First-principles data

Formula & Case & Theory & Hirshfeld partial charge on lanthanum [e] & Algebraically smallest Hirshfeld charge of an individual chlorine atom [e] & Maximum Hirshfeld atomic charge q_max(Cl) [e] & Trimethylamine ligand Hirshfeld charge [e] & Hirshfeld atomic spin population of lanthanum & Lowest Hirshfeld atomic spin density among the Cl atoms \\
\hline
gaseous LaCl3(NMe3)⁻ & doublet, anion of: trichloro(trimethylamine)lanthanum & ωB97X-D3(BJ) & 0.24 & -0.43 & -0.40 & -0.01 & 0.83 & 0.01 \\